Computed values

r²SCAN gives MgPd4P2 (Cmmm) an avg. Bader charge (Mg) of 1.65 e, an avg. Bader charge (Pd) of -0.33 e and an avg. Bader charge (P) of -0.16 e.
r²SCAN predicts that AlZn6Cu2 (C2/m) has an avg. Bader charge (Cu) of -0.65 e, an avg. Bader charge (Zn) of 0.02 e and an avg. Bader charge (Al) of 1.16 e.